PBEsol at r²SCAN's lattice predicts that a complex of an Al atom occupying a Si lattice site and a Cu interstitial defect in quartz (SiO2) (P3_221) (charge +1, C1 symmetry, local vibrational mode: the highest of 2, mostly of atoms other than the defect's Al, in a phonon gap) (remark: its lab check passed, but had no case like this) has a harmonic wavenumber of 931 cm⁻¹.
PBEsol gives C on Ge's site next to N on Ge's site in diamond-cubic Ge (Fd-3m) (at the measured lattice, charge -1, C3v symmetry, local vibrational mode: the 2nd highest of 3, 2-fold degenerate) (remark: the cell may be too small) a harmonic frequency calculated in the 64-atom host supercell with one k-point of 568 cm⁻¹.
r²SCAN+rVV10 predicts that a gain peak (mostly the O-H stretch of weakly hydrogen-bonded OH bonded to two Zn) in the infrared difference spectrum (after less before, reacting groups only, field normal to the surface, 20 cm-1 line width) of the step O-H* + HfCl4 → O-HfCl3* + HCl on amorphous InGaZnO4 with 6.9 OH per nm² (1.2 nm² cell) (remark: such values missed their lab check in r2SCAN+rVV10; one small patch, and a learned potential made the glass; the product may have lower forms) has a harmonic wavenumber of 3718 cm⁻¹.
r²SCAN predicts that a complex of a C atom occupying an Al lattice site and a La atom occupying an Al lattice site in alpha-Al2O3 (charge -2, C1 symmetry, local vibrational mode: the 2nd highest of 2, mainly a stretch of O-C) (remark: its lab check passed, but had no case like this) has a harmonic wavenumber of 947 cm⁻¹, a harmonic frequency with ¹³C substituted for ¹²C at the defect C atom of 933 cm⁻¹ and a harmonic LVM frequency with one ¹⁶O located 1.45 Å from the defect C replaced by ¹⁸O of 934 cm⁻¹.
HSE06-D3(BJ) predicts that the band of the symmetric N-H stretch of weakly hydrogen-bonded NH2 bonded to Si (one mode per cell) at the reacting site after the step N-H* + RuCp2 → N-Ru(C5H5)* + CpH on (0001)-oriented β-Si3N4 with 6.0 NH2 and 6.0 NH surface species per nm² (cell area 1.5 nm²) (remark: such values missed their lab check in r2SCAN+rVV10; the product may have lower forms) has a harmonic wavenumber of 3527 cm⁻¹.
PBEsol gives the band of the torsion of CH3 bonded to three Ru (one mode per cell) at the reacting site after the step AlMe3 → AlMe2* + Me* on O/Ru(0001) at θ = 1/4 ML, hcp hollow sites, (2×2) (cell area 1.0 nm²) (remark: such values missed their lab check in r2SCAN+rVV10; the product may have lower forms) a harmonic wavenumber of 364 cm⁻¹.
r²SCAN+rVV10 predicts that the band of the C-C stretch of CH3 bonded to C (mixed with the N-C stretch of CH2 bonded to C and N; the lower in wavenumber of 2 such; one mode per cell) at the reacting site after the step O-H* + Hf(NEtMe)4 → O-Hf(NEtMe)3* + HNEtMe on Si(100)-(2×1), with one OH and one H on each dimer, and every OH on the same side of the row (1.2 nm² cell) (remark: the product may have lower forms) has a harmonic wavenumber of 891 cm⁻¹ and an ω_harm (D in place of H) of 738 cm⁻¹.
rev-vdW-DF2 gives the band of the antisymmetric deformation of CH3 bonded to C (4 modes per cell) at the reacting site after the step O-H* + AlEt3 → O-AlEt2* + C2H6 on hydroxylated (-111) surface of monoclinic HfO2 with 2.3 terminal OH/nm² and 2.3 bridging OH/nm² (cell area 1.3 nm²) (remark: such values missed their lab check in r2SCAN+rVV10; the product may have lower forms) a harmonic band position averaged over modes with intensities as weights of 1436 cm⁻¹.
PBEsol at r²SCAN's lattice gives In on Ga's site next to Li on Ga's site in wurtzite GaN (P63mc) (charge -2, Cs symmetry, local vibrational mode: the highest of 9, mostly of atoms other than the defect's Li) (remark: may lie within the host's longitudinal optical band) a harmonic wavenumber of 746 cm⁻¹.
rev-vdW-DF2 predicts that the band of the Ir-C stretch of CH2 bonded to C and Ir (one mode per cell) at the reacting site before the step Et* + H* → C2H6 (earlier: C2H6 dissociates at a bond to H) on Ir(111) with no preadsorbed species (cell area 1.0 nm²) (remark: such values missed their lab check in r2SCAN+rVV10) has a harmonic wavenumber of 462 cm⁻¹.